- substitutional Sn on an Zn site near the amorphous Al2O3/amorphous InGaZn4O7 interface, 4-coordinated site (all O) in amorphous InGaZn4O7, 1.4 Å away from interface 2: DFT-r2SCAN (remark: one site in one model; the glass itself may hold the carrier; includes a wider rearrangement of the stack; not converged with the cell's size; the same calculation in HSE06 missed its lab check) defect level (+2/0) above E_V of a-InGaZn4O7 1.22 eV